| formula | space group | method | energy of mixing ΔE_mix (reference states: PbS and CdS, both in space group Fm-3m) [meV atom⁻¹] |
|---|---|---|---|
| CdPbS2 | P4/mmm, #123 | RPA@r2SCAN | 101.8 |